Computed values

Formula	Space group	Case	Functional	Remark	Result
Nd2NCl2	P-3m1	-	r²SCAN+rVV10	4f levels left out	calculated band-gap energy 0.00 eV
Sb2Te2S	R-3m	-	HSE06	-	calculated lowest direct bandgap 0.45 eV
MgInCrSe4	Imma	-	r2SCAN	-	ρ 5.02 g cm⁻³; energy relative to competing phases 30 meV/atom; atomization energy per atom 3.48 eV/atom
HeTi<sub>4</sub>Ni<sub>6</sub>Si<sub>2</sub>	Cm	ISPIN = 1	r2SCAN	-	ρ 6.49 g cm⁻³; atomization energy per atom 4.63 eV/atom; total density of states (TDOS) at E<sub>F</sub> 0.865 per eV per atom